Simulation summary

Task: estimate the r2SCAN result for double perovskite MoMgBa2O6.
Answer: volume 13.3 Å³/atom

Task: estimate the r2SCAN result for Y4CoSi2 (P-3) (remark: the magnetic order is undecided).
Answer: net magnetic moment 0.00 μB/atom